Computed values

## TiNbCN (I-4m2)
rVV10 results
remark: doubtful: it includes the strain energy of another functional's geometry
formation energy referenced to the P4/mmm phases of TiNbN₂ and TiNbC₂: -36.25 meV atom⁻¹